SevenNet-0+D3(BJ) (machine-learned potential) run on ordered In0.5Ga0.5Sb [P3m1], neutral interstitial H atom, 36-atom host supercell, chemical potentials taken from the elemental phases finished: defect formation enthalpy ΔH_f = 0.54 eV
PBE+D3 run on B2 MgAu [Pm-3m], neutral Au vacancy defect, 32-atom cell, Mg-rich growth conditions (remark: doubtful: it includes the strain energy of another functional's geometry) finished: defect formation enthalpy ΔH_f = 0.26 eV